crystal, space group, case, theory, remark, anharmonic fundamental wavenumber (along this mode alone) [cm-1], anharmonic first-overtone wavenumber [cm-1], anharmonic fundamental wavenumber (with D in place of H) [cm-1], anharmonic H/D wavenumber ratio, anharmonic change of the wavenumber (from the harmonic one) [%]
cubic indium monophosphide, #216, "B–H complex (B_{In}–H_{i}), charge -1, C3v symmetry, local vibrational mode: the highest of 7 found about its light atoms, mainly a stretch of B-H", r2SCAN, "the defect has a further local mode, which wasn't calculated", 2284, 4449, 1702, 1.342, -5.0
zircon (ZrSiO4), -, "F–H complex (F_{O}–H_{i}), charge 0, C1 symmetry, local vibrational mode: the highest of 4, mainly a stretch of Si-H", r2SCAN, -, 2285, 4511, 1655, 1.381, -2.6
rock-salt magnesium monoxide, -, "Ga–H complex (Ga_{Mg}–H_{i}), charge 0, C3v symmetry, local vibrational mode: the highest of 2, mainly a stretch of Ga-H", r2SCAN, the neighbours' giving way would lower it by roughly 1%, 2250, 4430, 1620, 1.389, -3.3